Simulation summary

| compound | space group | theory | energy of mixing from BiSbTe3 and BiSbSe3 in the R3m structure [meV/atom] | shear modulus (Hill average) [GPa] | Young's modulus (Hill average) [GPa] | elastic constant C11 [GPa] | elastic constant C12 [GPa] | elastic constant C13 [GPa] |
|---|---|---|---|---|---|---|---|---|
| BiSbSeTe2 | R3m, no. 160 | DFT-LDA | 6.271 | 27.42 | 68.44 | 89.47 | 24.46 | 31.67 |